First-principles data

N interstitial transport along the (011) twin in MnP-structured NiSi
functional: DFT (PBEsol)
remark: not checked against measurements; some host atoms leave their sites in the lowest form
E_seg relative to the same defect in bulk NiSi (negative = bound): -0.41 eV